ZrSnSe₄, nanosheet by DFT-PBEsol -> electron work function 5.93 eV
NbMoSe₄, nanosheet by RPBE -> electron work function 5.48 eV